Computed values

[r2SCAN+rVV10] rhombohedral ScLaTe2 in R-3m: interband ε2 (3 eV) = 3.9, interband ε2 (5 eV) = 8.5
[r2SCAN] orthorhombic Ga2Zn3Au8 in Cmmm: interband ε2 (0.5 eV) = 158, interband ε2 (0.75 eV) = 73, interband ε2 (1 eV) = 46, interband ε2 (1.25 eV) = 25, interband ε2 (1.5 eV) = 14, interband ε2 (2 eV) = 6.6
[r2SCAN] orthorhombic Cu5PdSc6 in Cmmm: interband ε2 (0.5 eV) = 80, interband ε2 (0.75 eV) = 28, interband ε2 (1 eV) = 13, interband ε2 (1.25 eV) = 7.1, interband ε2 (1.5 eV) = 6.1, interband ε2 (2 eV) = 6.3
[r2SCAN] monoclinic Sn6Mg5Ca in C2/m: interband ε2 (3 eV) = 17, interband ε2 (5 eV) = 3.6
[r2SCAN] tetragonal Ga2AuSc2 in P4/mbm: interband ε2 (3 eV) = 9.0, interband ε2 (5 eV) = 12
[r2SCAN] tetragonal GaIrFe2 in P4/mmm: interband ε2 (3 eV) = 13, interband ε2 (5 eV) = 8.7
[r2SCAN] MgWRh2 in P4/mmm: interband ε2 (0.5 eV) = 21, interband ε2 (0.75 eV) = 22, interband ε2 (1 eV) = 30, interband ε2 (1.25 eV) = 34, interband ε2 (1.5 eV) = 32, interband ε2 (2 eV) = 23
[r2SCAN] trigonal CrVC in P3m1: interband ε2 (0.5 eV) = 50, interband ε2 (0.75 eV) = 40, interband ε2 (1 eV) = 44, interband ε2 (1.25 eV) = 41, interband ε2 (1.5 eV) = 35, interband ε2 (2 eV) = 32
[r2SCAN] monoclinic GaNi4V in C2/m: interband ε2 (3 eV) = 16, interband ε2 (5 eV) = 6.6
[r2SCAN] tetragonal SnPt6Hf in P4/mmm: interband ε2 (0.5 eV) = 11, interband ε2 (0.75 eV) = 19, interband ε2 (1 eV) = 21, interband ε2 (1.25 eV) = 30, interband ε2 (1.5 eV) = 39, interband ε2 (2 eV) = 30
[r2SCAN] tetragonal MgSc2Ca in P4mm: interband ε2 (3 eV) = 6.5, interband ε2 (5 eV) = 4.0
[r2SCAN] monoclinic V3Ta2P2 in C2/m: interband ε2 (0.5 eV) = 83, interband ε2 (0.75 eV) = 45, interband ε2 (1 eV) = 38, interband ε2 (1.25 eV) = 37, interband ε2 (1.5 eV) = 32, interband ε2 (2 eV) = 24
[r2SCAN] tetragonal Al2Cu4TiMg in P4/mmm: interband ε2 (3 eV) = 19, interband ε2 (5 eV) = 10
[r2SCAN+rVV10] triclinic C20H20AsF6O4S8 in P-1: interband ε2 (0.5 eV) = 0.02, interband ε2 (0.75 eV) = 0.58, interband ε2 (1 eV) = 0.67, interband ε2 (1.25 eV) = 0.80, interband ε2 (1.5 eV) = 2.3, interband ε2 (2 eV) = 0.07
[r2SCAN] orthorhombic Ga3Ir5 in Cmmm: interband ε2 (3 eV) = 18, interband ε2 (5 eV) = 8.4
[r2SCAN] cubic OsZrNa2O6 in Fm-3m: interband ε2 (0.5 eV) = 1.2, interband ε2 (0.75 eV) = 1.4, interband ε2 (1 eV) = 29, interband ε2 (1.25 eV) = 7.6, interband ε2 (1.5 eV) = 0.85, interband ε2 (2 eV) = 0.23
[r2SCAN] monoclinic Ga4InAg in C2/m: interband ε2 (3 eV) = 9.4, interband ε2 (5 eV) = 2.3
[r2SCAN] orthorhombic ordered W0.5Mo0.5 in Cmme: interband ε2 (0.5 eV) = 17, interband ε2 (0.75 eV) = 24, interband ε2 (1 eV) = 21, interband ε2 (1.25 eV) = 18, interband ε2 (1.5 eV) = 20, interband ε2 (2 eV) = 29
[r2SCAN] rhombohedral Cu7Mg6 in R-3m: interband ε2 (3 eV) = 6.2, interband ε2 (5 eV) = 3.4
[r2SCAN] rhombohedral AgPt4 in R-3m: interband ε2 (3 eV) = 11, interband ε2 (5 eV) = 4.6
[r2SCAN] orthorhombic Ga3Ir2Ca in Cmcm: interband ε2 (0.5 eV) = 71, interband ε2 (0.75 eV) = 63, interband ε2 (1 eV) = 39, interband ε2 (1.25 eV) = 25, interband ε2 (1.5 eV) = 18, interband ε2 (2 eV) = 12
[r2SCAN] hexagonal Pt13La3B2 in P6/mmm: interband ε2 (3 eV) = 15, interband ε2 (5 eV) = 7.4
[r2SCAN] orthorhombic Pd3Mg2Sc in Cmmm: interband ε2 (3 eV) = 9.2, interband ε2 (5 eV) = 6.5
[r2SCAN+rVV10] rhombohedral RhAc2Br in R-3m: interband ε2 (0.5 eV) = 48, interband ε2 (0.75 eV) = 26, interband ε2 (1 eV) = 17, interband ε2 (1.25 eV) = 11, interband ε2 (1.5 eV) = 7.1, interband ε2 (2 eV) = 8.8
[r2SCAN] orthorhombic Ru6Ti5Hf in Immm: interband ε2 (3 eV) = 28, interband ε2 (5 eV) = 15
[r2SCAN] hexagonal In3PdSr2 in P63/mmc: interband ε2 (0.5 eV) = 71, interband ε2 (0.75 eV) = 32, interband ε2 (1 eV) = 33, interband ε2 (1.25 eV) = 33, interband ε2 (1.5 eV) = 23, interband ε2 (2 eV) = 11
[r2SCAN] rhombohedral Zr4C2Bi in R-3m: interband ε2 (3 eV) = 11, interband ε2 (5 eV) = 10
[r2SCAN] cubic RhCo4Zr in F-43m: interband ε2 (3 eV) = 19, interband ε2 (5 eV) = 8.3
[r2SCAN] tetragonal Al2Cu9Ge in P4/mmm: interband ε2 (0.5 eV) = 72, interband ε2 (0.75 eV) = 29, interband ε2 (1 eV) = 18, interband ε2 (1.25 eV) = 11, interband ε2 (1.5 eV) = 9.0, interband ε2 (2 eV) = 6.5
[r2SCAN] hexagonal Ni3Y5 in P63/mcm: interband ε2 (3 eV) = 12, interband ε2 (5 eV) = 4.6
[r2SCAN] hexagonal InNbTiC in P-6m2: interband ε2 (3 eV) = 17, interband ε2 (5 eV) = 13
[r2SCAN] LaCrAs2 in R-3m: interband ε2 (0.5 eV) = 0.77, interband ε2 (0.75 eV) = 8.6, interband ε2 (1 eV) = 20, interband ε2 (1.25 eV) = 19, interband ε2 (1.5 eV) = 20, interband ε2 (2 eV) = 17